According to VASP (PBEsol with hybrid band edges), a crystal of ZnO with lithium doping of 10^15.3 per cm³, thermally annealed at 950 °C following 1000 °C growth at anion share 0.85 under hydrogen at 10^0 bar (remark: hydrogen from H2 or its compound with the anion, whichever gives it the lower chemical potential) has a Fermi energy εF at a temperature of 300 K of 0.404 eV, a log10 dopant solubility [cm^-3] of 20.80 and a supersaturation expressed as a chemical potential difference of -1.25 eV.
According to HSE (33% exact exchange) defect energies in mass-action equations, GeO2, doped with 10^15 cm⁻³ Ga, grown at 800 °C with anion share 1 and 10^−0.3 bar of hydrogen, annealed at 430 °C (remark: hydrogen from H2 or its compound with the anion, whichever gives it the lower chemical potential) has a Fermi energy εF at a temperature of 300 K of 0.780 eV, a log10(compensating charge concentration [cm^-3]) of 14.96, a log10 dopant solubility [cm^-3] of 18.24 and a supersaturation expressed as a chemical potential difference of -1.36 eV.